DFT results

| crystal | symmetry | method | compression modulus [GPa] |
|---|---|---|---|
| MoAu5 | No. 10 | SevenNet-l3i5 (machine-learned potential) | 140 |